Calculations on the initial uptake of bis(cyclopentadienyl)dimethylhafnium with no inhibitor on amorphous Si3N4 with NH2 and NH site densities of 4.3 and 4.3 nm⁻², respectively, vs. amorphous SiO2 with an OH site density of 4.1 nm⁻² (precursor pressure at the surface 10 Pa) with transition-state theory on r2SCAN+rVV10 (no better than guessing on published processes) (remark: this method missed its lab check on sticking probabilities; first steps on ideal surfaces, not a film's selectivity; one patch of a glass that a learned potential made; the slab has a lower form; this approach missed its lab check on selectivity) yield a log10 of the uptake rate on Si3N4 over that on SiO2 (150 °C) of -8.1, a log10 of the uptake rate on Si3N4 over that on SiO2 (250 °C) of -7.9 and a log10 of the uptake rate on Si3N4 over that on SiO2 (350 °C) of -7.4.